First-principles data

formula; symmetry; theory; crystallographic density Dx [g/cc]; energy relative to the most stable decomposition products [meV atom⁻¹]; cohesion energy [eV per atom]; density of states at the Fermi energy [per eV per atom]
Th2ScTe4; C2/m; r2SCAN+rVV10; 7.54; 65; 5.19; 0.37